Simulation summary

Sc2Ba2O5 (space group Pbam, orthorhombic), temp. 300 K; r²SCAN; lattice thermal conductivity (κ_l) along [100] 4.8 W/m·K; b-axis lattice thermal conductivity 3.8 W/m·K; κ_L along c 4.0 W/m·K
PtCa2O4 (space group Cmmm, orthorhombic), temp. 300 K; r²SCAN; lattice thermal conductivity (κ_l) along [100] 14 W/m·K; b-axis lattice thermal conductivity 13 W/m·K; κ_L along c 43 W/m·K
LaSF (space group P6_3/mmc, hexagonal), temp. 600 K; r²SCAN; κ_L 2.1 W/m·K; k_L (no isotope scattering) 2.1 W/m·K; phonon thermal conductivity κ_ph in grains of size 100 nm 1.8 W/m·K; phononic thermal diffusivity 1.0 mm²/s; C_V per unit volume 2.06 MJ/(m³ K); heat-capacity-weighted anharmonic phonon linewidth as a percentage of frequency 5.2
YLaBa3S6 (space group R-3c, rhombohedral), temp. 300 K; r²SCAN+rVV10; κ_L 1.7 W/m·K; k_L (no isotope scattering) 1.7 W/m·K; phonon thermal conductivity κ_ph in grains of size 100 nm 1.3 W/m·K; phononic thermal diffusivity 1.2 mm²/s; C_V per unit volume 1.38 MJ/(m³ K); heat-capacity-weighted anharmonic phonon linewidth as a percentage of frequency 2.2
BaTe2O6 (space group Cmcm, orthorhombic), temp. 300 K; r²SCAN; κ_L 1.8 W/m·K; k_L (no isotope scattering) 1.8 W/m·K; phonon thermal conductivity κ_ph in grains of size 100 nm 1.6 W/m·K; phononic thermal diffusivity 0.82 mm²/s; C_V per unit volume 2.18 MJ/(m³ K); heat-capacity-weighted anharmonic phonon linewidth as a percentage of frequency 3.6
inverse spinel SnMg2O4 (space group Imma, orthorhombic), temp. 300 K; r²SCAN; κ_L 24 W/m·K; k_L (no isotope scattering) 25 W/m·K; phonon thermal conductivity κ_ph in grains of size 100 nm 11 W/m·K; phononic thermal diffusivity 9.0 mm²/s; C_V per unit volume 2.66 MJ/(m³ K); heat-capacity-weighted anharmonic phonon linewidth as a percentage of frequency 0.85
MgAl2Te3Se (space group P1), at 300 K; r²SCAN+rVV10; lattice thermal conductivity (κ_l) along [100] 5.2 W/m·K; b-axis lattice thermal conductivity 5.2 W/m·K; κ_L along c 6.5 W/m·K
α-SrGeP2O8, temp. 600 K; r²SCAN; lattice thermal conductivity (κ_l) along [100] 1.5 W/m·K; b-axis lattice thermal conductivity 2.6 W/m·K; κ_L along c 1.7 W/m·K
CaSn2O5 (space group P-1), at 600 K; r²SCAN; κ_L 2.0 W/m·K; k_L (no isotope scattering) 2.0 W/m·K; phonon thermal conductivity κ_ph in grains of size 100 nm 1.8 W/m·K; phononic thermal diffusivity 0.69 mm²/s; C_V per unit volume 2.93 MJ/(m³ K); heat-capacity-weighted anharmonic phonon linewidth as a percentage of frequency 6.7
Sn7Ti3O20 (space group Cmmm, orthorhombic), temp. 600 K; r²SCAN; lattice thermal conductivity (κ_l) along [100] 7.3 W/m·K; b-axis lattice thermal conductivity 6.8 W/m·K; κ_L along c 8.8 W/m·K
Cu2Mg2Sr3P4 (space group P-3m1, trigonal), temp. 300 K; r²SCAN; κ_L 4.2 W/m·K; k_L (no isotope scattering) 4.2 W/m·K; phonon thermal conductivity κ_ph in grains of size 100 nm 3.1 W/m·K; phononic thermal diffusivity 2.4 mm²/s; C_V per unit volume 1.76 MJ/(m³ K); heat-capacity-weighted anharmonic phonon linewidth as a percentage of frequency 1.6
MoTa2Ba3O9 (space group P-3m1, trigonal), temp. 600 K; r²SCAN+U (remark: metallic, and in good metals electrons carry most of the heat; the lattice part leaves out scattering by electrons, so may be too high); κ_L 4.2 W/m·K; k_L (no isotope scattering) 4.2 W/m·K; phonon thermal conductivity κ_ph in grains of size 100 nm 3.3 W/m·K; phononic thermal diffusivity 1.5 mm²/s; C_V per unit volume 2.82 MJ/(m³ K); heat-capacity-weighted anharmonic phonon linewidth as a percentage of frequency 2.9
WAlScO6 (space group P-31c, trigonal), temp. 600 K; r²SCAN; lattice thermal conductivity (κ_l) along [100] 3.4 W/m·K; b-axis lattice thermal conductivity 3.4 W/m·K; κ_L along c 3.0 W/m·K
PdP2 (space group Pa-3, cubic), temp. 600 K; r²SCAN; κ_L 21 W/m·K; k_L (no isotope scattering) 21 W/m·K; phonon thermal conductivity κ_ph in grains of size 100 nm 11 W/m·K; phononic thermal diffusivity 8.2 mm²/s; C_V per unit volume 2.51 MJ/(m³ K); heat-capacity-weighted anharmonic phonon linewidth as a percentage of frequency 0.67
TiPdF6 (space group R-3, rhombohedral), temp. 600 K; r²SCAN; lattice thermal conductivity (κ_l) along [100] 2.1 W/m·K; b-axis lattice thermal conductivity 2.1 W/m·K; κ_L along c 2.8 W/m·K
Nb2Ba2O7 (space group Cmc2_1, orthorhombic), temp. 300 K; r²SCAN; κ_L 2.5 W/m·K; k_L (no isotope scattering) 2.5 W/m·K; phonon thermal conductivity κ_ph in grains of size 100 nm 2.1 W/m·K; phononic thermal diffusivity 1.1 mm²/s; C_V per unit volume 2.20 MJ/(m³ K); heat-capacity-weighted anharmonic phonon linewidth as a percentage of frequency 3.5